[GGA-PBEsol] trigonal ordered In0.5Sc0.5N (P3m1, No. 156): softest optical mode frequency at q = 0 (negative if unstable) = 121.6 cm⁻¹, average ε_∞ = 6.930, long-wavelength refractive index n_∞ averaged over polarisation directions = 2.632